formula & symmetry & theory & conduction-band effective mass [m_e] \\
\hline
LiSrLa3FeO8 & Amm2 & r2SCAN+U & 49.00 \\
C$_6$H$_{19}$N$_4$O$_7$P & P2$_1$ & r2SCAN+rVV10 & 12.00 \\
AlO$_4$ScZn & Imma & r2SCAN meta-GGA & 0.41 \\
O$_2$TbTeY & P2$_1$/m & r2SCAN meta-GGA & 0.68 \\
ErI$_6$KSn & P312 & r2SCAN+rVV10 & 2.60 \\
Sr2YAlTe5 & Cmc21 & r2SCAN+rVV10 & 0.45 \\
Ac2O(CN2)2 & C2/c & r2SCAN meta-GGA & 1.10 \\
LiBeN$_2$H$_5$F$_4$ (lithium hydrazinium tetrafluoroberyllate) & Pna2$_1$ & r2SCAN meta-GGA & 1.10 \\